DFT results

Crystal & System & Functional & Remark & Result \\
\hline
(001)-oriented anatase TiO$_2$ after surface hydroxylation (4.7 × 10¹⁴ terminal OH groups/cm²) & surface Ti atom (bonded to 5 O, and to Cl of the adsorbate; 1.5 Å below the adsorbate-free surface's top heavy atom) beside the adsorbed product of the step O-H* + TiCl4 → O-TiCl3* + HCl, coverage 0.78 × 10¹⁴ cm⁻² & r2SCAN on r2SCAN+rVV10 geometries & the real surface's full reconstruction is left out; the product may have lower forms; less sure, as electrons probably drifted into a level that the hole pulls down & Bader charge of Ti (with the core hole, counting its charge) 2.08 e \\
amorphous In-Ga-Zn-O (In:Ga:Zn = 2:3:1) & nearest metal to an H on metal at an O vacancy holding one H (charge +1) & r2SCAN ΔSCF & not checked against measurements; a learned potential made the glass; without the cell's charged background, about 0.2 eV higher per unit of positive charge; some sites include a lasting rearrangement of the glass & core-level Ga 2p binding-energy shift (relative to its element's mean in the defect-free film, mean over 20 sites where that is Ga) 0.12 eV; core-level Ga 2p binding-energy shift (relative to its element's mean in the defect-free film, lowest of 20 sites where that is Ga) -0.56 eV; core-level Ga 2p binding-energy shift (relative to its element's mean in the defect-free film, highest of 20 sites where that is Ga) 0.67 eV; core-level Ga 2p binding-energy shift (relative to its element's mean in the defect-free film, mean over the 13 sites where it's bonded to 3 O and 1 H) 0.13 eV; core-level Ga 2p binding-energy shift (relative to its element's mean in the defect-free film, mean over the 7 sites where it's bonded to 4 O and 1 H) 0.10 eV \\